Computed values

Within DFT (PBEsol), Pb4C3Ge (#38) is found to have a N(E) within ~0.2 eV of E_F of 0.195 states/eV per atom.

AgPtMnGe (#216) was studied in PW91, where its N(E) within ~0.2 eV of E_F equals 0.361 states/eV per atom, its ⟨v_F⟩ equals 5.726 10⁵ m/s, its spin polarization near the Fermi level equals -2.10 % and its highest spin moment of any atom equals 3.810 μB.

SnZnTi2 (#47) (at 3 GPa) was studied in DFT (PBE), where its N(E) within ~0.2 eV of E_F equals 0.739 states/eV per atom and its ⟨v_F⟩ equals 3.303 10⁵ m/s.

V2CO (#166) was studied in AM05, where its N(E) within ~0.2 eV of E_F equals 0.505 states/eV per atom and its ⟨v_F⟩ equals 4.214 10⁵ m/s.

Within DFT (PBEsol), Cr2ZrHf2N5 (#160) (+1.5% biaxial strain in the (0001) plane) is found to have a N(E) within ~0.2 eV of E_F of 0.316 states/eV per atom, a spin polarization near the Fermi level of -10.56 %, a highest spin moment of any atom of 2.384 μB, an E_strain of 7.050 meV per atom and a direction-averaged in-plane stress σ_ip (positive for tension) of 7.377 GPa.

Within rev-vdW-DF2, NbW2TiSi4 (#25) is found to have a N(E) within ~0.2 eV of E_F of 0.502 states/eV per atom.

Within DFT (PBE), AgCuSn2 (P-6m2) is found to have a N(E) within ~0.2 eV of E_F of 0.381 states/eV per atom.

Within PBE+SOC, rock-salt YSb (#225) (at 4 GPa) is found to have a N(E) within ~0.2 eV of E_F of 0.154 states/eV per atom and a ⟨v_F⟩ of 7.684 10⁵ m/s.

Within DFT (PBE), Sn2CoMnO6 (#146) (-3.6% biaxial strain in the (0001) plane) is found to have a N(E) within ~0.2 eV of E_F of 0.591 states/eV per atom, a spin polarization near the Fermi level of 97.12 % and a highest spin moment of any atom of 4.157 μB.

Nb2C (#164) (-0.5% biaxial strain in the (0001) plane) was studied in WC, where its N(E) within ~0.2 eV of E_F equals 0.465 states/eV per atom.

Within r2SCAN meta-GGA, IrTi3Si4 (#6) is found to have a N(E) within ~0.2 eV of E_F of 0.487 states/eV per atom.

IrCu3 (Cmmm) (at 4 GPa) was studied in DFT (PBEsol), where its N(E) within ~0.2 eV of E_F equals 0.541 states/eV per atom and its ⟨v_F⟩ equals 5.179 10⁵ m/s.

SnCuCaO4 (#107) was studied in DFT (PBE), where its N(E) within ~0.2 eV of E_F equals 0.113 states/eV per atom.

Within vdW-DF-cx, Si4GeSn3 (#8) (+2% uniaxial strain along [100], other dimensions held) is found to have a N(E) within ~0.2 eV of E_F of 0.032 states/eV per atom.

Ru2TaTi (#123) was studied in AM05, where its N(E) within ~0.2 eV of E_F equals 0.770 states/eV per atom and its ⟨v_F⟩ equals 3.318 10⁵ m/s.

Ni2GeSi (P4/mmm) was studied in DFT (PBE), where its N(E) within ~0.2 eV of E_F equals 0.567 states/eV per atom and its ⟨v_F⟩ equals 4.871 10⁵ m/s.

BaSrCoNiO5 (Pmmm) (at 4 GPa) was studied in DFT (PBE), where its N(E) within ~0.2 eV of E_F equals 0.760 states/eV per atom, its spin polarization near the Fermi level equals -87.66 % and its highest spin moment of any atom equals 2.294 μB.

MoWO5 (I4mm) was studied in revPBE, where its N(E) within ~0.2 eV of E_F equals 0.389 states/eV per atom.

Within r2SCAN meta-GGA, VTiGe2 (#47) (at 6 GPa) is found to have a N(E) within ~0.2 eV of E_F of 0.633 states/eV per atom.

Within SCAN, Fe3Mn2 (#69) (-3.6% biaxial strain in the (001) plane) is found to have a N(E) within ~0.2 eV of E_F of 0.887 states/eV per atom, a spin polarization near the Fermi level of 36.15 % and a highest spin moment of any atom of 2.345 μB.

Within DFT (PBEsol), Ag3Cu3Al2 (Pmm2) is found to have a N(E) within ~0.2 eV of E_F of 0.322 states/eV per atom.

SnGeSi (#44) (+1% uniaxial strain along [100]) was studied in DFT (PBEsol) (remark: doubtful), where its N(E) within ~0.2 eV of E_F equals 0.063 states/eV per atom.

Co6MoAl (#187) (-0.8% biaxial strain in the (11-20) plane) was studied in DFT (PBE), where its N(E) within ~0.2 eV of E_F equals 1.160 states/eV per atom, its spin polarization near the Fermi level equals -57.71 %, its highest spin moment of any atom equals 1.053 μB, its E_strain equals 1.839 meV per atom and its direction-averaged in-plane stress σ_ip (positive for tension) equals -2.837 GPa.

Within DFT (PBE), Ni3Co3FeMn (#99) is found to have a N(E) within ~0.2 eV of E_F of 1.181 states/eV per atom, a spin polarization near the Fermi level of -0.99 % and a highest spin moment of any atom of 2.653 μB.